isolated slab with 8 metal-atom layers built from bulk ferroelectric Pca21 Hf0.5Zr0.5O2 in the (011) orientation, 3 H2O adsorbed per side and 1 H⁺ moved to the negative side from the positive side for every 37 Å², alternately stacked Hf and Zr planes, polar direction parallel to c | LDA on r2SCAN+rVV10 geometries (remark: not checked against measurements; rough, as the bare film leaves this phase) | cumulative H2O adsorption energy per cell on the initially bare film (negative if energetically favoured) -9.267 eV
t-ZrO2 (100) slab in vacuum (P42/nmc, 8 cation layers), indexed with a = 3.6 Å, b = 3.6 Å, c = 5.2 Å, O adatoms in a peroxo configuration, 1 per 37 Å² cell on each face | HSE06 on r2SCAN+rVV10 geometries (remark: not checked against measurements; it may have no barrier to the lower form; rough, as the bare film leaves this phase; only metastable) | surface peroxide formation energy E_f per extra O atom (bare slab reference, O2 reservoir, negative if favorable) 1.008 eV